Simulation summary

When triclinic CoSnF7 (space group P-1) is calculated with r2SCAN+U+rVV10, the D_calc is 4.32 g/cm3 and the energy above the lowest-energy combination of other phases is 22 meV/atom.